Simulation summary

crystal; space group; functional; remark; lowest photon energy with direct absorption coefficient α_dir ≥ 1 μm⁻¹ [eV]; calculated excess of the optical onset over the energy gap [eV]; lowest photon energy with direct absorption coefficient α_dir ≥ 10 μm⁻¹ [eV]; α_dir(589 nm) [per μm]; ideal solar cell efficiency η (thickness L = 0.5 μm, direct absorption) [%]
bismuth oxide (Bi2O3); Pm, No. 6; r²SCAN shifted to the HSE06 gap; -; 3.27; 0.49; 3.62; 0.00; 2.0
C16H24MgN2O8; P-1; r²SCAN+rVV10 shifted to the HSE06 gap; -; 4.80; 0.08; 5.03; 0.00; 0.0
lithium thallium iridium chloride (LiTl2IrCl6); P-3m1, No. 164; r²SCAN+rVV10 shifted to the HSE06 gap; -; 3.48; 0.24; 5.26; 0.00; 1.3
BaHgBe2F8; C2/m; r²SCAN shifted to the HSE06 gap; -; 6.19; 0.55; 7.12; 0.00; 0.0
CaCu3O4; Cmmm; r²SCAN shifted to the HSE06 gap; -; 3.41; 0.52; 3.44; 0.00; 1.4
C24H24MnN6O4; P-1, No. 2; r²SCAN+rVV10 shifted to the HSE06 gap; -; 3.46; 0.00; 3.60; 0.00; 1.3
rubidium strontium neptunium oxide (RbSr2NpO6); P2_1/c, No. 14; r²SCAN shifted to the HSE06 gap; -; 3.31; 0.13; 4.41; 0.00; 1.4
Rb2AgCdCl5; Cmc21; r²SCAN+rVV10 shifted to the HSE06 gap; -; 4.21; 0.53; 5.49; 0.00; 0.2
AsKNa2S4; I-42m, No. 121; r²SCAN+rVV10 shifted to the HSE06 gap; -; 3.84; 0.72; 4.33; 0.00; 0.6
(H3O)VF6; P-1; r²SCAN+rVV10 shifted to the HSE06 gap; -; 5.09; 0.06; 5.20; 0.00; 0.0
C3H7CdNO6; Pna2_1, No. 33; r²SCAN+rVV10 shifted to the HSE06 gap; -; 6.67; 0.03; 7.33; 0.00; 0.0
Li5BiSi2O8; C2; r²SCAN shifted to the HSE06 gap with spin–orbit coupling; -; 3.41; 0.17; 3.52; 0.00; 1.5
potassium thallium molybdenum oxide (KTl3Mo2O8); P-3m1, No. 164; r²SCAN shifted to the HSE06 gap; -; 4.59; 0.23; 4.99; 0.00; 0.0
C9H13NO3; P-1, No. 2; r²SCAN+rVV10 shifted to the HSE06 gap; -; 6.03; 0.05; 6.04; 0.00; 0.0
ordered Ba0.25Sr0.75CoO3; P1, No. 1; r²SCAN+U shifted to the HSE06 gap; -; 2.97; 0.12; 3.21; 0.00; 5.0
C7H5ClN2O2; P-1, No. 2; r²SCAN+rVV10 shifted to the HSE06 gap; -; 3.34; 0.27; 3.59; 0.00; 1.9
O6S2Ti; P2_1/c, No. 14; r²SCAN+U shifted to the HSE06 gap; -; 3.40; 0.17; 3.51; 0.00; 1.7
Rb6Te2O9; C2/c; r²SCAN shifted to the HSE06 gap; -; 3.54; 0.77; 5.55; 0.00; 1.1
C10H16ClCuN4S2; C2/c, No. 15; r²SCAN+rVV10 shifted to the HSE06 gap; -; 4.34; 0.07; 4.35; 0.00; 0.0
γ-B4Na2O7; -; r²SCAN shifted to the HSE06 gap; -; 7.62; 0.82; 8.31; 0.00; 0.0
Ag3B5O9; P212121; r²SCAN shifted to the HSE06 gap; -; 3.70; 0.45; 4.44; 0.00; 0.9
C10H10Br2O6; Cc, No. 9; r²SCAN+rVV10 shifted to the HSE06 gap; -; 3.71; 0.01; 3.71; 0.00; 0.5
potassium silver yttrium chloride (KAg2YCl6); R3, No. 146; r²SCAN+rVV10 shifted to the HSE06 gap; -; 4.89; 0.85; 5.09; 0.00; 0.0
C10H10N2O4; P-1, No. 2; r²SCAN+rVV10 shifted to the HSE06 gap; -; 4.02; 0.08; 4.02; 0.00; 0.0
O7Si2Sm2; P2_1/c, No. 14; r²SCAN shifted to the HSE06 gap; 4f levels left out; 6.80; 0.30; 7.67; 0.00; 0.0
C14H13Cl2NO3; P-1; r²SCAN+rVV10 shifted to the HSE06 gap; -; 3.31; 0.00; 3.37; 0.00; 1.8
O14Pu3Rb2Te2; P-1, No. 2; r²SCAN shifted to the HSE06 gap; -; 2.86; 0.00; 3.47; 0.00; 6.0
lead zirconium fluoride (Pb3ZrF10); Cmcm, No. 63; r²SCAN shifted to the HSE06 gap; -; 6.26; 0.12; 6.50; 0.00; 0.0
Ge7H8N2O15; C2/c, No. 15; r²SCAN shifted to the HSE06 gap; -; 5.51; 0.62; 6.25; 0.00; 0.0
C8H8AgF3N4O3S; P-1; r²SCAN+rVV10 shifted to the HSE06 gap; -; 3.75; 0.07; 3.77; 0.00; 0.3
lithium uranium tungsten oxide (Li2U4W4O25); C2/c, No. 15; r²SCAN shifted to the HSE06 gap with spin–orbit coupling; -; 3.66; 0.15; 4.17; 0.00; 0.7
O8P2Rb2U; P-3, No. 147; r²SCAN+U shifted to the HSE06 gap; -; 5.63; 2.17; 6.17; 0.00; 0.2